[TASK] SrCaY4O8 [Amm2]: me* = 0.76 m₀
[LAK] Na1 Sb1 Se2 [C2/m, No. 12]: me* = 0.22 m₀
[GGA-PBEsol] Rb2 S1 Se2 [Cmc2₁, No. 36]: me* = 0.48 m₀
[AK13] Ca2MgAsBi [Cmc21]: me* = 0.43 m₀
[r²SCAN] CsClF2 [Pnnm] (remark: doubtful: it relaxed to a cell whose proportions differ from the given one's by over 8%): me* = 3.48 m₀
[TASK] NiO2 [R-3m], sheet, 1 layer: me* = 1.08 m₀
[r²SCAN] In4Ta3NbO16 [C2] (remark: doubtful): me* = 5.12 m₀
[HSE12] Cd1 Pb2 S3 [Cmcm, No. 63]: me* = 0.43 m₀
[GGA-PBEsol] Lu1 Mo1 N3 [R3c, No. 161]: me* = 0.53 m₀
[MS0] ordered YOBr₀.₅I₀.₅ [P4mm, No. 99], ultrathin sheet, 1 layer: me* = 3.20 m₀
[HSE06+D3(BJ)] Ge1 In1 Te3 [P3̄1m, No. 162], ultrathin sheet, 1 layer: me* = 0.41 m₀
[GGA-PBEsol] ordered Zn₁.₅Cd₀.₅GaNO₂ [P1, No. 1]: me* = 0.12 m₀
[TASK] H2 Hf1 Se1 [R3̄m, No. 166]: me* = 0.57 m₀
[r²SCAN] In2 Se7 Te1 Zn5 [Cm, No. 8]: me* = 0.13 m₀
[GGA-PBEsol] ordered InTe₀.₂₅S₀.₇₅ [Pm, No. 6]: me* = 0.30 m₀
[HSE] O4 Ta1 Y1 [I4₁/amd, No. 141]: me* = 0.58 m₀